Computed values

Within DFT-PBEsol, the band of the O-H stretch of weakly hydrogen-bonded OH bonded to Hf (one mode per cell) at the reacting site after the step O-Hf(C5H5)(NMe2)(OH)* + H2O → O-Hf(C5H5)(OH)2* + HNMe2 (earlier: HfCp(NMe2)3 binds at O-H and loses NMe2 as HNMe2, then H2O replaces the grafted group's NMe2 with OH, releasing HNMe2) on SiO2(101) (α-cristobalite, 4.9 single silanols/nm²) (1.6 nm² cell) (remark: the product may have lower forms) is found to have a mean length of the stretching bonds of 0.984 Å.
The band of the O-C stretch of CH bonded to two C and O (mixed with the C-C stretch of CH3 bonded to C; one mode per cell) at the reacting site after the step O-AlMe(OiPr)* + H2O → O-Al(OH)(OiPr)* + CH4 (earlier: AlMe2(OiPr) monomer binds at O-H and loses Me as CH4) on amorphous InGaZnO4 surface with 6.9 OH groups per nm² (1.2 nm² cell) was studied in DFT-PBEsol (remark: one small patch, and a learned potential made the glass; the product may have lower forms), where its mean length of the stretching bonds equals 1.457 Å.